Simulation summary

SnSrKCl₅ (space group C2/c, monoclinic) was studied in r2SCAN+rVV10, where its centroid of the occupied Cl 3p PDOS (E_VBM = 0) equals -2.23 eV.

AuCeRbS₃ (space group Cmcm, orthorhombic) was studied in r2SCAN+rVV10, where its centroid of the occupied Au 5d PDOS (E_VBM = 0) equals -3.52 eV, its S 3p orbital occupancy per atom equals 4.6 and its centroid of the occupied S 3p PDOS (E_VBM = 0) equals -2.22 eV.

Tl2Te3 (space group C2/c) was studied in r2SCAN+rVV10, where its centroid of the occupied Te 5p PDOS (E_VBM = 0) equals -2.27 eV.

Within r2SCAN+U, PuRb₂Br₆ (space group P2₁/c, monoclinic) is found to have a centroid of the occupied Br 4p PDOS (E_VBM = 0) of -1.17 eV.